| crystal | space group | system | method | electron effective mass m* [m0] |
|---|---|---|---|---|
| RbAgIn2Br8 | #2 | at p = 2 GPa | DFT (r2SCAN) | 0.40 |
| InGa3Al2P6 | #156 | - | DFT (r2SCAN) | 0.20 |